- CaGe₂NiRh (I4̄m2): HSE06 hybrid DFT softest optical mode frequency at q = 0 (negative if unstable) 140.6 cm^-1
- hexagonal Co2Ge (P63/mmc): HSE06 hybrid DFT volume per atom 11.0 Å³ per atom
- As₂Cu₂Nb (P3̄m1): WC volume per atom 16.2 Å³ per atom
- AsMnOSc (P4/nmm), (001) in-plane biaxial strain of +0.5%: DFT (PBEsol) softest optical mode frequency at q = 0 (negative if unstable) 77.55 cm^-1
- HHfIO (R3̄m): r²SCAN+D3(BJ) (remark: doubtful) electron effective mass m* 0.82 m_0
- MnPt (Pmma): r2SCAN meta-GGA (remark: not the ground state; doubtful) net magnetic moment μ 2.29 Bohr magnetons per atom
- Hf₂S₂Se₄V (P3m1): vdW-DF-cx computed band gap 0.00 eV
- AsBGa₃N₃ (P3m1): MACE-MPA-0 (machine-learned potential) single-crystal elastic constant C44 60.21 GPa, νH 0.245, hardness (Vickers, empirical estimate) 11.03 GPa, longitudinal acoustic velocity (polycrystalline average) 6.184 km s⁻¹, polycrystalline transverse sound velocity 3.593 km s⁻¹, θD from the mean sound velocity 513.3 K
- LiCuGa2Se2S2 (C2), +2.4% biaxial strain in the (010) plane: HSE06 hybrid DFT (remark: without LO-TO splitting) highest phonon wavenumber at q = 0 (without LO–TO splitting) 354 cm^-1
- AuPtY₂ (P4/mmm): SCAN formation energy -1.28 eV/atom
- NbPd3 (Fmmm): OFR2 D(E) averaged from about 0.4 eV below to about 0.4 eV above EF 0.499 states/eV per atom
- AuF₆Na (R3̄m), at 1.5 GPa: AM05 softest optical mode frequency at q = 0 (negative if unstable) -78.58 cm^-1